Relaxed structures from a DFT study of these cases:
- an O vacancy with 2 N in place of 2 O beside it near the interface of amorphous La2O3 on amorphous SiO2
- an O vacancy near the interface of amorphous La2O3 on amorphous SiO2

They can include metastable forms and reference structures, such as a clean host or a free molecule. Learned potentials proposed many of the starting structures, and made any amorphous part.

A periodic cell (La36N2O121Si35, charge +2), relaxed in r2SCAN:
194
Lattice="11 0 0 0 11 0 0 0 26.0342" pbc="T T T"
La 4.906 10.471 0.068
La 1.304 0.887 0.335
O 4.706 5.799 0.347
O 5.838 8.144 0.331
O 0.913 8.167 0.42
O 7.398 10.846 0.64
O 2.697 3.48 0.669
O 9.955 0.462 0.811
La 8.7 3 0.781
O 0.109 3.305 0.89
La 10.2 6.469 0.885
O 2.993 10.517 1.046
La 2.683 6.887 1.447
O 5.835 3.178 1.571
O 8.624 4.972 2.192
La 7.212 8.994 2.489
O 5.332 10.58 2.488
O 0.769 6.038 2.575
O 9.501 8.338 2.617
La 6.204 5.299 2.742
O 1.316 1.124 2.829
O 8.506 2.017 2.865
La 2.4 3.623 3.087
La 10.073 0.111 3.239
O 2.61 8.203 3.322
La 6.332 1.554 3.412
O 3.899 5.477 3.409
La 2.993 10.51 3.397
O 6.288 7.495 4.022
La 0.183 7.607 4.176
La 9.42 4 4.305
O 8.003 10.277 4.418
O 6.763 3.955 4.469
O 3.536 2.284 4.621
O 0.906 3.792 4.838
O 0.61 10.025 4.829
O 10.15 1.703 4.959
La 3.99 7.342 5.147
O 9.89 5.875 5.611
La 1.293 1.629 5.671
O 3.447 9.931 5.717
O 6.255 1.358 5.769
La 7.571 8.461 6.039
La 5.138 3.558 6.147
O 1.689 7.425 6.085
La 8.545 0.982 6.405
La 1.386 5.158 6.698
O 3.785 5.466 6.803
O 5.473 8.098 7.039
La 1.44 9.54 6.976
La 5.042 10.758 7.184
O 8.906 3.119 7.42
O 1.573 2.818 7.626
O 7.414 10.3 7.602
O 10.677 0.175 7.684
O 9.09 7.994 7.669
O 6.484 4.822 7.945
La 8.86 5.667 7.938
O 5.034 2.067 8.159
O 2.988 10.663 8.523
O 0.093 5.29 8.58
La 5.081 6.529 8.778
La 7.09 2.84 9.093
La 10.569 2.723 9.152
La 9.34 9.807 9.153
La 3.063 2.126 9.349
O 8.786 1.264 9.929
O 8.874 4.331 10.042
O 7.028 6.766 10.36
N 3.091 7.046 10.54
O 0.185 8.65 10.46
O 1.243 3.512 10.622
La 1.01 5.947 10.588
La 2.423 9.591 10.688
N 4.231 7.832 10.886
O 2.521 0.896 11.169
O 4.021 3.629 11.232
O 6.602 2.754 11.403
O 8.501 9.776 11.386
La 6.377 8.649 11.623
La 8.056 5.269 11.936
La 8.29 1.064 12.178
Si 5.298 3.312 12.176
O 5.834 10.961 12.286
La 1.975 2.56 12.587
O 10.538 6.263 12.62
La 10.173 8.755 12.68
O 10.863 1.558 12.762
La 3.988 6.244 12.777
O 5.749 4.722 12.854
O 1.561 9.461 12.947
O 1.789 5.091 13.13
O 8.696 3.339 13.25
O 4.726 2.198 13.275
O 8.094 7.564 13.301
Si 5.061 0.599 13.537
Si 0.447 5.668 13.842
O 5.624 7.676 13.782
O 3.622 10.926 13.913
O 9.631 10.679 13.987
Si 10.666 0.88 14.231
Si 2.2 10.191 14.228
Si 7.056 7.725 14.551
O 1.17 0.374 14.75
Si 9.366 3.488 14.698
O 10.616 4.564 14.678
O 6.109 0.538 14.79
O 0.888 6.914 14.854
O 10.021 2.065 15.188
O 2.485 8.994 15.306
O 7.249 9.175 15.272
O 3.433 6.418 15.38
O 8.2 4.061 15.699
O 7.359 6.588 15.675
Si 2.161 7.466 15.711
Si 6.671 10.529 15.932
O 5.56 4.806 16.124
Si 7.169 5.132 16.353
Si 4.156 5.467 16.564
O 7.821 0.285 16.783
O 3.034 4.355 16.921
O 5.426 10.181 16.904
O 2.022 7.447 17.321
O 0.918 2.928 17.72
O 4.392 6.464 17.816
O 7.497 5.129 17.954
Si 8.271 1.115 18.087
O 9.874 1.343 18.105
O 7.517 2.548 18.195
Si 2.338 3.559 18.153
Si 3.258 7.488 18.395
Si 5.165 9.894 18.466
O 3.377 2.396 18.568
O 3.873 8.948 18.581
Si 10.708 2.575 18.745
O 9.691 3.837 18.907
Si 8.066 3.918 18.879
O 6.503 9.19 19.095
O 4.829 0.276 19.246
O 1.952 4.534 19.398
O 7.893 0.355 19.456
Si 3.734 1.344 19.743
O 2.756 6.975 19.817
Si 7.581 9.914 20.073
O 2.4 0.561 20.223
O 0.325 2.188 20.203
O 9.005 9.172 20.333
O 7.547 4.04 20.414
Si 2.483 5.557 20.526
Si 1.067 1.011 21.042
O 4.343 2.227 20.969
O 3.87 4.907 21.055
O 0.018 10.798 21.165
O 0.343 8.21 21.28
Si 10.251 9.399 21.373
O 6.768 10.125 21.456
Si 4.357 3.589 21.831
O 1.473 5.906 21.758
Si 7.401 3.803 21.997
Si 1.332 7.444 22.312
O 2.881 8.004 22.346
O 5.828 3.852 22.426
O 1.602 1.542 22.482
O 7.952 2.347 22.5
O 8.108 4.991 22.826
O 9.576 9.395 22.838
Si 6.282 10.045 22.956
O 3.412 3.417 23.147
O 4.751 9.6 23.241
Si 3.858 8.278 23.582
O 6.342 0.51 23.659
Si 2.399 2.242 23.699
O 0.815 7.705 23.825
O 7.176 8.983 23.782
Si 7.531 1.623 23.896
O 4.852 7.081 24.018
Si 8.757 8.681 24.001
O 8.985 7.099 24.113
Si 8.3 5.631 24.293
O 8.778 0.817 24.57
O 1.253 3.002 24.601
O 3.318 1.402 24.737
O 0.931 10.271 24.768
O 3.017 8.607 24.946
O 6.987 2.68 24.967
Si 1.315 8.762 25.014
O 6.869 5.883 25.07
O 9.223 4.831 25.303
Si 5.588 6.822 25.468
O 9.155 9.29 25.451
La 4.857 3.524 25.594
O 1.243 5.52 25.854
Si 8.815 10.832 25.904
Si 1.271 3.94 25.984

A periodic cell (La36N2O121Si35, charge +2), relaxed in r2SCAN:
194
Lattice="11 0 0 0 11 0 0 0 26.0342" pbc="T T T"
La 4.883 10.481 0.081
La 1.292 0.914 0.349
O 4.702 5.809 0.345
O 5.819 8.159 0.33
O 0.894 8.183 0.417
O 7.384 10.867 0.646
O 2.689 3.494 0.701
O 9.94 0.492 0.818
La 8.678 3.032 0.808
O 0.105 3.347 0.903
La 10.193 6.479 0.888
O 2.965 10.534 1.066
La 2.686 6.924 1.436
O 5.857 3.186 1.54
O 8.578 4.975 2.22
La 7.213 8.998 2.483
O 5.314 10.58 2.485
O 0.772 6.048 2.582
O 9.502 8.306 2.565
La 6.14 5.311 2.72
O 1.286 1.168 2.851
O 8.461 2.022 2.886
La 2.229 3.722 3.112
La 10.064 0.145 3.238
O 2.599 8.232 3.312
La 6.296 1.576 3.365
O 3.83 5.509 3.36
La 2.959 10.518 3.413
O 6.25 7.485 3.96
La 0.144 7.612 4.166
La 9.243 4.079 4.41
O 8.075 10.186 4.446
O 6.667 3.931 4.457
O 3.403 2.419 4.699
O 0.624 10.035 4.813
O 0.752 3.943 4.928
O 10.104 1.727 4.955
La 4.005 7.361 5.123
O 9.357 6.149 5.514
O 6.214 1.293 5.715
La 1.218 1.679 5.682
O 3.473 9.857 5.707
La 7.713 8.294 5.979
O 1.649 7.396 6.068
La 5.099 3.494 6.162
La 8.51 0.939 6.382
La 1.501 5.153 6.787
O 3.827 5.477 6.817
O 5.563 8.04 6.994
La 1.447 9.532 6.963
La 5.104 10.653 7.173
O 8.886 3.121 7.406
O 1.625 2.826 7.642
O 7.465 10.27 7.608
O 10.726 0.22 7.658
O 9.182 8.008 7.744
O 6.469 4.774 8
La 8.813 5.718 8.073
O 5.071 1.976 8.156
O 3.023 10.579 8.524
O 0.086 5.294 8.581
La 5.115 6.512 8.76
La 10.578 2.72 9.124
La 7.099 2.793 9.095
La 9.377 9.822 9.156
La 3.091 2.04 9.339
O 8.824 1.257 9.939
O 8.899 4.306 10.077
O 7.146 6.773 10.286
N 3.124 7.001 10.547
O 0.226 8.621 10.486
O 1.255 3.485 10.614
La 1.027 5.916 10.604
La 2.457 9.539 10.697
N 4.277 7.774 10.885
O 2.518 0.844 11.166
O 4.048 3.537 11.18
O 6.645 2.732 11.416
O 8.535 9.77 11.396
La 6.427 8.621 11.602
La 8.072 5.239 11.952
La 8.328 1.05 12.188
Si 5.313 3.275 12.152
O 5.847 10.924 12.271
La 1.991 2.53 12.567
O 10.556 6.236 12.633
La 10.206 8.736 12.685
O 10.876 1.544 12.776
O 5.735 4.705 12.812
La 3.999 6.244 12.803
O 1.597 9.429 12.962
O 1.806 5.063 13.137
O 4.75 2.17 13.265
O 8.722 3.333 13.268
O 8.116 7.555 13.297
Si 5.087 0.571 13.526
O 5.651 7.671 13.776
Si 0.467 5.645 13.854
O 3.654 10.899 13.923
O 9.662 10.656 14.004
Si 10.691 0.863 14.245
Si 2.228 10.173 14.238
Si 7.08 7.719 14.55
Si 9.39 3.474 14.718
O 10.638 4.551 14.704
O 1.201 0.364 14.75
O 6.151 0.519 14.769
O 0.912 6.899 14.857
O 10.042 2.047 15.202
O 2.499 8.985 15.33
O 7.273 9.159 15.289
O 3.454 6.415 15.393
O 8.218 4.043 15.715
O 7.383 6.57 15.663
Si 2.175 7.455 15.724
Si 6.694 10.522 15.931
O 5.576 4.802 16.128
Si 7.187 5.123 16.356
Si 4.173 5.461 16.576
O 7.831 0.285 16.793
O 3.046 4.351 16.928
O 5.435 10.189 16.893
O 2.031 7.426 17.333
O 0.92 2.935 17.725
O 4.407 6.456 17.829
O 7.509 5.134 17.957
Si 8.274 1.12 18.097
O 9.878 1.346 18.12
O 7.523 2.554 18.202
Si 2.337 3.569 18.162
Si 3.272 7.484 18.402
Si 5.168 9.901 18.454
O 3.371 2.408 18.592
O 3.88 8.949 18.564
Si 10.713 2.58 18.754
O 9.696 3.841 18.919
Si 8.072 3.924 18.886
O 6.506 9.2 19.087
O 4.825 0.281 19.236
O 1.944 4.559 19.392
O 7.889 0.365 19.467
Si 3.736 1.345 19.753
O 2.777 6.987 19.832
Si 7.573 9.922 20.078
O 2.405 0.56 20.24
O 0.338 2.196 20.209
O 8.998 9.181 20.34
O 7.548 4.055 20.418
Si 2.483 5.567 20.531
O 4.355 2.219 20.981
Si 1.069 1.015 21.051
O 3.862 4.897 21.054
O 0.014 10.808 21.168
O 0.334 8.22 21.28
Si 10.244 9.41 21.378
O 6.748 10.124 21.455
Si 4.359 3.587 21.835
O 1.477 5.923 21.764
Si 7.402 3.821 22
Si 1.327 7.462 22.314
O 2.871 8.033 22.35
O 5.827 3.866 22.428
O 1.598 1.546 22.494
O 7.956 2.367 22.502
O 8.106 5.013 22.827
O 9.571 9.411 22.843
Si 6.274 10.063 22.961
O 3.415 3.414 23.152
O 4.743 9.622 23.256
Si 3.846 8.302 23.588
O 6.339 0.532 23.652
Si 2.396 2.247 23.709
O 0.807 7.729 23.825
O 7.169 9.002 23.787
Si 7.527 1.644 23.898
O 4.833 7.097 24.019
Si 8.751 8.702 24.009
O 8.982 7.12 24.124
Si 8.293 5.651 24.296
O 8.77 0.836 24.573
O 1.258 3.018 24.613
O 3.312 1.41 24.753
O 0.921 10.297 24.777
O 6.981 2.703 24.965
O 3.005 8.63 24.953
Si 1.3 8.786 25.017
O 6.86 5.906 25.063
O 9.208 4.849 25.312
Si 5.578 6.837 25.464
O 9.145 9.316 25.457
La 4.841 3.533 25.588
O 1.256 5.541 25.852
Si 8.801 10.857 25.909
Si 1.276 3.962 25.993

A periodic cell (La36N2O121Si35, charge +3, net moment 1 μB), relaxed in r2SCAN:
194
Lattice="11 0 0 0 11 0 0 0 26.0342" pbc="T T T"
Si 1.36 3.879 0.124
O 4.705 5.87 0.266
O 0.915 8.198 0.341
O 5.93 8.181 0.258
La 1.408 0.802 0.431
O 7.48 10.944 0.481
La 8.689 2.974 0.715
La 10.259 6.468 0.703
O 10.024 0.464 0.796
O 2.807 3.417 0.785
O 3.169 10.489 1.021
O 0.162 3.318 1.081
O 5.955 3.307 1.434
La 2.704 6.965 1.397
O 8.744 5.058 2.058
La 7.312 9.169 2.317
O 5.532 10.749 2.394
O 0.632 6.048 2.532
La 6.433 5.501 2.568
O 9.555 8.667 2.693
O 8.789 2.187 2.886
O 1.441 0.785 2.963
La 3.489 3.632 3.095
O 4.017 5.875 3.095
La 10.169 0.13 3.298
O 2.547 8.336 3.298
La 3.37 10.555 3.362
La 6.592 1.663 3.564
La 10.46 4.023 3.669
O 6.458 7.637 3.912
O 5.872 4.036 4.133
La 0.24 7.69 4.133
O 7.912 10.608 4.312
O 4.032 1.854 4.506
O 1.788 3.826 4.661
O 10.614 1.895 5.005
La 4.079 7.382 4.979
O 10.842 9.803 5.385
O 10.303 5.62 5.47
La 1.81 1.656 5.598
La 7.611 8.67 5.841
O 7 2.046 5.878
O 1.826 7.46 5.924
O 3.095 10.33 5.912
La 5.327 3.559 6.304
La 8.936 1.001 6.392
La 1.706 5.251 6.644
O 4.109 5.638 6.686
O 5.483 8.411 6.663
La 1.355 9.446 7.098
O 7.546 10.376 7.504
O 1.844 2.937 7.619
La 9.08 5.398 7.632
La 4.96 10.557 7.66
O 9.306 2.939 7.899
O 6.776 4.75 7.861
O 8.047 7.497 7.931
O 10.612 10.88 8.213
O 5.198 2.011 8.342
O 0.315 6.242 8.392
La 5.649 6.819 8.528
O 2.816 0.02 8.708
N 1.575 6.547 8.875
La 7.277 2.823 9.192
La 10.845 1.983 9.325
La 9.018 9.523 9.273
La 3.204 2.432 9.432
O 4.91 9.163 9.614
O 8.827 1.308 10.209
O 8.957 4.926 10.165
O 1.017 3.542 10.665
La 0.152 5.787 10.747
O 10.531 8.237 10.676
La 2.789 10.027 10.774
N 5.791 6.533 11.045
O 2.359 1.149 11.174
O 6.4 2.573 11.468
O 3.905 3.721 11.536
O 8.228 9.828 11.464
La 6.163 8.781 11.696
La 7.762 5.367 12.127
O 4.676 10.564 12.308
La 8.251 1.117 12.375
Si 5.193 3.161 12.368
La 1.763 2.724 12.699
La 4.168 6.02 12.712
La 9.997 8.735 12.814
O 1.528 9.514 12.916
O 10.859 1.369 12.963
O 1.643 5.258 13.007
O 10.228 6.245 12.978
O 8.721 3.369 13.247
O 5.739 4.425 13.225
O 7.873 7.609 13.305
O 4.513 2.034 13.353
Si 4.599 0.431 13.661
O 5.419 7.688 13.903
Si 0.369 5.634 13.955
O 9.275 10.685 14.046
O 3.196 0.127 14.403
Si 10.464 0.713 14.409
Si 1.958 10.057 14.376
O 5.983 0.239 14.53
Si 6.881 7.714 14.605
Si 9.375 3.437 14.72
O 10.793 4.287 14.667
O 0.804 6.752 15.06
O 0.724 10.899 15.063
O 9.842 1.969 15.271
O 2.449 8.779 15.253
O 3.41 6.229 15.398
O 7.169 9.087 15.422
O 7.248 6.518 15.632
O 8.252 4.098 15.694
Si 2.164 7.285 15.766
Si 6.574 10.506 15.89
O 5.568 4.656 16.186
Si 7.15 5.087 16.367
Si 4.161 5.331 16.6
O 7.699 0.39 16.652
O 5.325 10.303 16.892
O 3.04 4.23 16.979
O 2.056 7.325 17.372
O 0.884 2.875 17.752
O 4.431 6.365 17.817
Si 8.197 1.133 18.008
O 7.524 5.146 17.95
O 9.806 1.326 18.078
O 7.469 2.572 18.161
Si 2.306 3.482 18.215
Si 3.313 7.398 18.409
Si 5.138 9.878 18.442
O 3.893 8.876 18.529
O 3.325 2.318 18.67
Si 10.662 2.523 18.766
Si 8.037 3.918 18.881
O 9.655 3.791 18.957
O 6.508 9.153 18.976
O 4.789 0.194 19.32
O 7.812 0.328 19.348
O 1.921 4.499 19.425
Si 3.708 1.267 19.832
O 2.843 6.914 19.849
Si 7.585 9.869 19.966
O 0.296 2.135 20.215
O 9.037 9.177 20.214
O 2.378 0.5 20.34
O 7.454 4.054 20.389
Si 2.495 5.507 20.544
Si 1.034 0.996 21.108
O 4.345 2.141 21.053
O 3.862 4.819 21.071
O 0.366 8.2 21.201
O 10.982 10.789 21.215
Si 10.248 9.366 21.302
O 6.791 10.01 21.369
O 1.494 5.906 21.767
Si 4.339 3.523 21.878
Si 7.372 3.81 21.972
Si 1.355 7.463 22.256
O 2.897 8.039 22.296
O 8.002 2.376 22.432
O 1.541 1.571 22.546
O 5.813 3.805 22.477
O 8.074 5.026 22.771
O 9.546 9.298 22.75
Si 6.332 10.002 22.876
O 3.382 3.395 23.197
O 4.784 9.631 23.197
Si 3.886 8.306 23.523
O 6.465 0.472 23.551
O 7.186 8.936 23.743
Si 7.618 1.611 23.814
Si 2.388 2.205 23.77
O 0.821 7.748 23.765
O 4.904 7.119 23.942
Si 8.766 8.649 23.965
O 9.003 7.072 24.165
Si 8.301 5.599 24.255
O 8.912 0.867 24.482
O 3.373 1.352 24.742
O 0.991 10.323 24.747
O 1.295 2.917 24.78
O 7.015 2.629 24.894
O 3.04 8.612 24.887
Si 1.345 8.799 24.944
O 6.874 5.848 25.048
O 9.245 4.76 25.218
Si 5.621 6.867 25.4
O 9.21 9.313 25.379
La 4.943 3.609 25.484
Si 8.93 10.873 25.81
O 1.325 5.451 25.911
La 5.014 10.588 25.96

A periodic cell (La36N2O121Si35, charge +3, net moment 1 μB), relaxed in r2SCAN:
194
Lattice="11 0 0 0 11 0 0 0 26.0342" pbc="T T T"
O 4.633 5.873 0.262
O 5.889 8.178 0.26
La 1.345 0.874 0.368
O 0.917 8.204 0.403
O 7.408 10.943 0.539
O 2.684 3.512 0.621
La 8.698 2.983 0.674
La 10.191 6.515 0.686
O 9.966 0.501 0.775
O 0.078 3.367 0.979
O 3.061 10.523 1.02
La 2.658 6.87 1.428
O 5.536 3.252 1.633
O 8.685 5.087 1.985
La 7.254 9.115 2.315
O 5.415 10.63 2.432
O 0.61 6.069 2.51
La 6.373 5.382 2.725
O 1.438 1.114 2.824
O 8.643 2.207 2.815
O 9.527 8.667 2.814
La 3.168 3.525 2.954
La 10.124 0.195 3.244
O 3.994 5.696 3.254
O 2.575 8.253 3.294
La 3.185 10.56 3.363
La 6.42 1.595 3.531
La 10.299 4.062 3.624
O 6.397 7.585 3.87
La 0.289 7.734 4.131
O 7.966 10.612 4.28
O 3.912 1.949 4.382
O 6.475 4.003 4.442
O 1.556 3.814 4.637
O 0.581 10.128 4.92
O 10.408 1.952 4.961
La 4.072 7.425 5.016
O 10.281 5.679 5.339
La 1.604 1.64 5.473
La 7.688 8.642 5.764
O 3.479 10.083 5.807
O 6.399 1.507 5.913
O 1.771 7.494 6.096
La 8.64 1.137 6.322
La 5.286 3.563 6.321
La 1.576 5.165 6.586
O 5.628 8.297 6.687
O 3.946 5.634 6.781
La 1.562 9.636 6.979
La 9.008 5.492 7.351
O 7.675 10.326 7.44
O 1.907 2.818 7.483
O 8.959 7.815 7.525
La 5.205 10.672 7.505
O 8.905 3.068 7.664
O 10.696 0.163 7.842
O 6.649 4.974 7.867
O 5.275 2.191 8.417
O 0.055 5.045 8.355
La 5.256 6.822 8.488
O 2.992 10.862 8.617
La 10.791 2.389 8.899
La 9.308 9.627 9.042
La 3.217 2.285 9.411
La 7.238 3.152 9.355
O 5.288 9.309 9.573
O 8.934 1.499 10.057
O 8.833 4.952 10.394
O 10.846 8.093 10.486
O 1.109 3.393 10.604
La 0.118 5.655 10.564
La 3.094 9.848 10.732
N 4.309 7.002 10.807
N 5.561 6.506 10.967
O 2.639 0.973 11.192
O 8.468 9.776 11.281
O 4.011 3.639 11.512
O 6.529 2.526 11.584
La 6.353 8.796 11.614
La 8.476 1.101 12.192
O 4.928 10.516 12.315
Si 5.268 3.116 12.405
La 7.861 5.297 12.424
La 1.877 2.562 12.623
La 10.187 8.676 12.637
La 4.076 5.993 12.949
O 10.301 6.138 12.906
O 1.617 9.448 12.873
O 10.922 1.339 12.956
O 1.678 5.06 13.099
O 8.816 3.318 13.288
O 5.784 4.393 13.264
O 8.008 7.667 13.291
O 4.594 1.983 13.389
Si 4.728 0.378 13.659
O 5.552 7.646 13.883
O 9.393 10.573 13.948
Si 0.387 5.536 13.963
O 3.298 0.036 14.332
Si 2.036 10.006 14.327
Si 10.528 0.631 14.379
O 6.055 0.181 14.594
Si 7.002 7.699 14.592
Si 9.408 3.342 14.79
O 10.734 4.311 14.812
O 0.828 6.731 15.003
O 0.823 10.869 15.021
O 2.486 8.745 15.249
O 9.897 1.864 15.275
O 3.411 6.236 15.466
O 7.397 6.391 15.493
O 7.232 9.008 15.515
O 8.203 3.929 15.726
Si 2.138 7.277 15.783
Si 6.613 10.437 15.94
O 5.569 4.708 16.215
Si 7.18 5.031 16.349
O 7.722 0.334 16.705
Si 4.161 5.346 16.669
O 5.345 10.23 16.921
O 3.046 4.237 17.025
O 2.01 7.335 17.387
O 0.868 2.877 17.751
O 7.547 5.127 17.933
O 4.394 6.382 17.887
Si 8.197 1.105 18.045
O 9.803 1.313 18.095
O 7.46 2.543 18.197
Si 2.283 3.482 18.237
Si 3.254 7.413 18.443
Si 5.116 9.858 18.474
O 3.845 8.887 18.576
O 3.297 2.314 18.686
Si 10.654 2.514 18.77
Si 8.03 3.901 18.889
O 9.647 3.777 18.977
O 6.469 9.13 19.047
O 4.786 0.202 19.318
O 7.82 0.303 19.388
O 1.873 4.49 19.448
Si 3.69 1.256 19.836
O 2.749 6.925 19.871
Si 7.552 9.859 20.016
O 0.293 2.111 20.21
O 2.369 0.462 20.325
O 8.983 9.135 20.282
O 7.432 4.055 20.391
Si 2.441 5.507 20.563
Si 1.02 0.956 21.084
O 4.307 2.14 21.063
O 3.831 4.831 21.052
O 10.966 10.752 21.195
O 0.3 8.157 21.269
Si 10.208 9.347 21.347
O 6.754 10.061 21.409
O 1.461 5.88 21.811
Si 4.301 3.536 21.866
Si 7.327 3.835 21.975
Si 1.306 7.434 22.313
O 2.843 8.026 22.329
O 1.526 1.536 22.517
O 7.941 2.41 22.486
O 5.768 3.825 22.471
O 8.015 5.069 22.757
O 9.52 9.344 22.806
Si 6.263 10.048 22.904
O 3.332 3.419 23.177
O 4.722 9.641 23.199
Si 3.846 8.306 23.539
O 6.351 0.523 23.579
Si 2.329 2.23 23.727
O 0.79 7.726 23.827
O 7.134 9.007 23.782
Si 7.518 1.64 23.853
O 4.875 7.128 23.946
Si 8.708 8.688 23.996
Si 8.243 5.623 24.248
O 8.924 7.107 24.174
O 8.802 0.865 24.505
O 3.287 1.399 24.742
O 1.175 2.958 24.659
O 0.94 10.301 24.761
O 3.019 8.617 24.917
O 6.934 2.646 24.961
Si 1.324 8.791 24.992
O 6.82 5.837 25.059
O 9.213 4.784 25.179
Si 5.574 6.86 25.413
O 9.144 9.319 25.432
La 4.838 3.61 25.516
O 1.192 5.517 25.813
Si 8.843 10.885 25.839
Si 1.23 3.942 26.011
La 4.924 10.544 26.005

A periodic cell (La36N2O121Si35, charge +3, net moment 1 μB), relaxed in r2SCAN:
194
Lattice="11 0 0 0 11 0 0 0 26.0342" pbc="T T T"
O 4.623 5.871 0.288
O 5.876 8.175 0.278
La 1.315 0.874 0.363
O 0.911 8.191 0.407
O 2.647 3.547 0.632
O 7.383 10.915 0.577
La 8.684 2.983 0.689
La 10.137 6.55 0.73
O 9.943 0.484 0.794
O 0.049 3.33 0.978
O 3.045 10.548 1.038
La 2.614 6.823 1.457
O 5.472 3.223 1.668
O 8.631 5.078 2.015
La 7.221 9.084 2.37
O 5.384 10.598 2.474
O 0.546 6.065 2.552
La 6.313 5.351 2.749
O 1.397 1.101 2.833
O 8.585 2.174 2.822
O 9.515 8.634 2.779
La 3.081 3.48 2.977
La 10.088 0.188 3.247
O 3.947 5.65 3.294
O 2.547 8.227 3.306
La 3.126 10.539 3.382
La 6.376 1.569 3.541
La 10.188 4.077 3.701
O 6.367 7.561 3.934
La 0.248 7.727 4.16
O 7.961 10.554 4.343
O 3.847 1.939 4.434
O 6.476 3.962 4.462
O 1.452 3.782 4.638
O 0.604 10.128 4.925
O 10.329 1.922 4.963
La 4.058 7.416 5.049
O 10.221 5.683 5.42
La 1.514 1.626 5.518
O 3.501 9.994 5.829
O 6.335 1.449 5.927
La 7.658 8.626 5.86
O 1.761 7.491 6.099
La 5.272 3.555 6.322
La 8.598 1.137 6.355
La 1.547 5.165 6.561
O 3.914 5.582 6.765
O 5.61 8.217 6.818
La 1.531 9.608 6.994
O 1.854 2.839 7.501
La 9.009 5.583 7.538
O 9.118 7.93 7.517
O 7.605 10.332 7.538
La 5.136 10.649 7.486
O 8.891 3.113 7.652
O 10.696 0.265 7.799
O 6.6 5 7.957
O 5.272 2.159 8.419
O 0.119 5.111 8.382
La 5.079 6.759 8.587
O 2.964 10.897 8.59
La 10.769 2.514 8.944
La 9.368 9.747 9.071
La 7.225 3.13 9.333
La 3.199 2.286 9.383
O 4.949 9.006 9.693
O 8.957 1.462 10.05
O 8.996 4.934 10.287
La 0.431 5.801 10.528
N 3.052 6.924 10.531
O 0.002 8.335 10.479
O 1.176 3.491 10.614
La 2.882 9.844 10.745
N 6.008 6.478 11.009
O 2.581 1.009 11.173
O 8.429 9.783 11.292
O 4.093 3.704 11.43
O 6.576 2.519 11.562
La 6.347 8.745 11.58
La 8.498 1.116 12.208
La 8.03 5.333 12.307
O 4.881 10.477 12.293
Si 5.319 3.147 12.355
La 1.911 2.602 12.629
La 10.204 8.729 12.646
La 4.155 6.01 12.812
O 10.435 6.195 12.804
O 1.58 9.518 12.931
O 10.973 1.38 12.984
O 1.788 5.091 13.098
O 5.826 4.438 13.196
O 4.6 2.005 13.297
O 8.83 3.307 13.279
O 8.06 7.657 13.302
Si 4.725 0.397 13.606
O 5.572 7.657 13.807
Si 0.47 5.582 13.91
O 9.439 10.62 13.965
O 3.299 0.111 14.321
Si 10.566 0.685 14.41
Si 2.048 10.069 14.373
O 6.053 0.234 14.552
Si 7.011 7.713 14.563
O 10.766 4.365 14.729
Si 9.438 3.39 14.77
O 0.883 6.783 14.949
O 0.847 10.929 15.089
O 9.936 1.927 15.293
O 2.541 8.796 15.257
O 3.467 6.259 15.398
O 7.212 9.055 15.446
O 7.356 6.455 15.538
O 8.255 4.011 15.706
Si 2.2 7.306 15.739
Si 6.614 10.483 15.897
O 5.589 4.691 16.184
Si 7.188 5.063 16.345
Si 4.183 5.352 16.617
O 7.737 0.366 16.663
O 5.364 10.277 16.899
O 3.05 4.257 16.974
O 2.049 7.32 17.341
O 0.869 2.906 17.728
O 4.422 6.381 17.843
O 7.538 5.14 17.935
Si 8.205 1.124 18.016
O 9.811 1.331 18.081
O 7.467 2.562 18.169
Si 2.29 3.511 18.199
Si 3.286 7.415 18.404
Si 5.121 9.885 18.446
O 3.861 8.897 18.515
O 3.296 2.34 18.66
Si 10.659 2.538 18.751
Si 8.03 3.913 18.882
O 9.649 3.798 18.958
O 6.463 9.155 19.042
O 4.769 0.22 19.296
O 7.817 0.32 19.354
O 1.89 4.529 19.404
Si 3.678 1.28 19.815
O 2.787 6.947 19.841
Si 7.543 9.89 20.011
O 0.296 2.142 20.194
O 2.357 0.488 20.307
O 8.972 9.164 20.29
O 7.444 4.04 20.393
Si 2.451 5.534 20.534
O 4.293 2.159 21.046
O 3.825 4.846 21.046
Si 1.012 0.983 21.073
O 10.95 10.786 21.19
O 0.301 8.193 21.264
Si 10.201 9.376 21.35
O 6.747 10.114 21.404
O 1.453 5.907 21.768
Si 4.29 3.549 21.86
Si 7.323 3.83 21.98
Si 1.302 7.45 22.301
O 2.843 8.03 22.325
O 1.514 1.556 22.51
O 7.925 2.405 22.508
O 5.76 3.828 22.461
O 8.01 5.059 22.769
O 9.524 9.358 22.815
Si 6.252 10.06 22.899
O 3.322 3.433 23.172
O 4.715 9.641 23.191
Si 3.837 8.311 23.542
O 6.327 0.524 23.601
Si 2.31 2.253 23.725
O 0.791 7.723 23.82
O 7.128 9.009 23.761
Si 7.493 1.643 23.876
O 4.855 7.129 23.966
Si 8.699 8.69 23.991
O 8.913 7.109 24.164
Si 8.23 5.627 24.258
O 8.768 0.865 24.541
O 3.259 1.424 24.75
O 1.154 2.982 24.653
O 0.916 10.293 24.772
O 3.01 8.635 24.916
O 6.907 2.65 24.983
Si 1.314 8.784 24.997
O 6.806 5.846 25.065
O 9.191 4.798 25.209
Si 5.558 6.858 25.431
O 9.121 9.312 25.436
La 4.801 3.598 25.542
O 1.122 5.525 25.846
Si 8.812 10.869 25.865
Si 1.184 3.948 26.018
La 4.91 10.524 26.031
